Calculated properties

Task: estimate the vdW-DF2 result for the (010) facet of Au3GeSb (space group P-1) (12.4 Å thin film).
Answer: vacuum work function 4.84 eV

Task: estimate the DFT (PBEsol) result for CsKI2O6 (space group Pm).
Answer: conduction-band effective mass 0.51 mₑ

Q: What does DFT (PBEsol) give for Ag substituting for Al in MgAl2O4 (space group I41/amd) (sublattice concentration 1/8) (remark: doubtful: the moment doesn't fit the electron count, so bands are partly filled on this k-mesh)?
A: The M_tot per cell is 1.503 Bohr magnetons and the largest single-site spin moment (m_max) is 0.530 Bohr magnetons.

Task: estimate the DFT (PBEsol) result for CdHg2Zn2Se5 (space group I-4m2).
Answer: bulk modulus B_0 56 GPa

Q: What does HSE06 hybrid DFT give for As substituting for Te (next to 1 Cd, 2 Mg and 1 Zn) in MgCdZn2Te4 (space group Pm) (12.5% As doping)?
A: The calculated largest E_g near the Fermi energy is 1.843 eV and the calculated E_LUMO − E_HOMO is 0.000 eV.

Task: estimate the r2SCAN meta-GGA result for the (010) facet of TiW3 (space group Immm) (4.4 Å thin film).
Answer: surface energy per unit area 3.05 J m⁻²

Task: estimate the DFT (PBEsol) result for the (100) surface of Ta5Pd (space group Cmmm) (6.9 Å film).
Answer: density of states within about 0.2 eV of the Fermi energy 1.191 states/eV per atom

Task: estimate the vdW-DF-cx result for In3Al2N3As2 (space group Cm).
Answer: density of states within about 0.4 eV of the Fermi energy 0.061 states/eV per atom

Task: estimate the Stillinger-Weber (force field) result for CdHgTe2 (space group I-42d).
Answer: volume 33.8 A^3/atom

Q: What does DFT-LDA give for an ultrathin sheet of VPO5 (space group P4/nmm) (2L)?
A: The valence band maximum below the vacuum level is 7.81 eV.

Task: estimate the HSE06 hybrid DFT result for P substituting for N (site 2 of 4) in YScN2 (space group P2/m) (sublattice concentration 1/12).
Answer: substitution energy 2.29 eV

Task: estimate the MACE-MPA-0 (machine-learned potential) result for Ti3Ni2Si4 (space group C2/m).
Answer: formation energy from the elements -0.71 eV/atom

Task: estimate the r2SCAN meta-GGA result for the (110) facet of Hg2SSe (space group I-42d) (12.7 Å thin film).
Answer: mean NN distance 2.532 angstrom, z_max − z_min of the slab's atomic positions 11.18 angstrom and shortest interatomic distance 2.490 angstrom

Q: What does HSE06+D3(BJ) give for an ultrathin sheet of Ta2W3S10 (space group Cm) (1 ML) (remark: doubtful: it includes the strain energy of another functional's geometry)?
A: The formation energy from the elements is -0.95 eV/atom.

Task: estimate the vdW-DF3-opt1 result for the (100) facet of La2STe2 (space group Cmc21) (9.0 Å thin film).
Answer: valence band maximum below the vacuum level 4.66 eV

Task: estimate the r2SCAN meta-GGA result for VRu5 (space group P1).
Answer: density of states within about 0.4 eV of the Fermi energy 0.892 states/eV per atom